DFT results

Q: What does HSE06 give for Ru4Rh3 (0001) (P63/m) (4.3 Å slab)?
A: The theoretical bandgap is 0.0 eV.